Computed values

compound & space group & case & theory & mean ε$_{trans}$ [%] \\
\hline
2H-WSe$_{2}$ & - & -3.6% uniaxial strain along [0001] & PBE+D3(BJ) & 0.279 \\
CdZn$_{2}$Se$_{3}$ & P3m1 & +1% uniaxial strain along [11-20] & r²SCAN & -0.309 \\
Mo$_{2}$S$_{3}$Se & P3m1 & -0.5% uniaxial strain along [11-20] & PBE+D3(BJ) & 0.090 \\
W$_{2}$SSe$_{3}$ & P3m1 & +0.5% uniaxial strain along [1-100] & PBE+D3(BJ) & -0.072 \\
HfTi$_{2}$V$_{2}$N$_{5}$ & R-3m & +0.8% uniaxial strain along [0001] & r²SCAN & -0.242 \\
rhombohedral BaTiO$_{3}$ & R3m & -0.5% uniaxial strain along [0001] & PBE & 0.044 \\
TiRu$_{2}$Al & P4/mmm & +3% uniaxial strain along [001] & PBEsol & -0.783 \\
CdHgTe2 & R3m & -1.5% uniaxial strain along [1-100] & PBEsol & 0.522 \\
CuGaSSe & P3m1 & -1.5% uniaxial strain along [0001] & PBEsol & 0.472 \\
WMoSi4 & P4/mmm & +1% uniaxial strain along [110] & PBEsol & -0.128 \\
LuScO$_{3}$ & R3m & -1.5% uniaxial strain along [0001] & PBEsol & 0.429 \\
GaVC2 & P3m1 & -1.5% uniaxial strain along [0001] & PBE & 0.349 \\
TaNb$_{2}$TiCo$_{8}$ & P3m1 & +1.5% uniaxial strain along [0001] & PBE & -0.408 \\
Hf$_{3}$Si$_{3}$N$_{8}$ & R3 & +2.25% uniaxial strain along [0001] & PBE & -0.656 \\
Si$_{5}$C$_{3}$Ge$_{2}$ & I-4m2 & +1.2% uniaxial strain along [001] & PBEsol & -0.439 \\
SnC$_{3}$ & P-4m2 & +0.8% uniaxial strain along [001] & PBE & -0.206 \\
ZnO & - & +1.2% uniaxial strain along [0001] & PBE & -0.369 \\
Hg$_{3}$In$_{2}$S$_{6}$ & P3m1 & +3% uniaxial strain along [11-20] & rev-vdW-DF2 & -1.310 \\
MnFe$_{3}$Pd$_{2}$Pt$_{2}$ & P4mm & -3.6% uniaxial strain along [001] & PBE & 1.524 \\
CdFeOS & R3m & -1.5% uniaxial strain along [0001] & PBEsol & 0.758 \\
Pb$_{3}$S$_{2}$Se & I4/mmm & +1.5% uniaxial strain along [001] & r²SCAN & -0.159 \\
In$_{2}$Ga$_{2}$As$_{3}$Sb & R3m & -1.5% uniaxial strain along [0001] & PBEsol & 0.389 \\
Si2GeSn & P-4m2 & +0.8% uniaxial strain along [110] & PBE & -0.211 \\
Na$_{2}$CaOF$_{2}$ & P4/mmm & +0.5% uniaxial strain along [001] & PBE & -0.133 \\